First-principles data

Task: estimate the r2SCAN result for the (111) surface of Sc5MgCu4 (P4/m).
Answer: surface energy γ 1.5 J m-2

Q: What does HSE06 give for AlBaLaO6Ti (F-43m)?
A: The V/N is 12 A^3/atom.